Q: What does DFT (r2SCAN) give for In substituting for V in Ba2VS4 (P21/m) (1 in 4)?
A: The mean density of states in a window of roughly ±0.4 eV centred on EF is 0.273 states/eV per atom, the degree of spin polarisation around EF is 59.09 %, the total spin magnetic moment of the cell is 2 μ_B and the max. atomic spin moment ms is 0.867 μ_B.

Q: What does DFT (r2SCAN) give for NbVO4(001) surface (I4_1/a, #88) (12.6 Å film)?
A: The total magnetic moment per atom is 0.33 μB per atom.

Q: What does TM give for the (110) surface of Sc3In2Te6 (C2/m) (11.9 Å film) (remark: doubtful: the gap is so narrow that the bands may be crossed or inverted)?
A: The calculated minimum direct band gap is 0.226 eV.

Q: What does r2SCAN+D3(BJ) give for a sheet of TiMo2S5Se (Cm) (1 layer)?
A: The mean distance to the closest neighbouring atom is 2.408 Å, the vertical distance between the top and bottom atoms is 3.275 Å, the lattice parameter a is 3.237 Å and the lattice parameter b is 16.91 Å.

Q: What does DFT (r2SCAN) give for the (11-20) surface of GaAl4P2As3 (R3m) (5.9 Å film)?
A: The VBM depth below vacuum is 5.63 eV.

Q: What does hybrid DFT (HSE06) give for Zn4Pd5Ta(110) surface (P4/mmm, #123) (6.0 Å film)?
A: The mean density of states in a window of roughly ±0.2 eV centred on EF is 0.266 states/eV per atom.

Task: estimate the hybrid DFT (HSE06) result for MoTa2(110) surface (I4/mmm, #139) (4.5 Å film) (remark: doubtful: it includes the strain energy of another functional's geometry).
Answer: surface energy 2.87 J/m^2

Task: estimate the AM05 result for the (001) surface of Co5Ni2 (C2/m) (10.8 Å film).
Answer: E_vac − EF 3.91 eV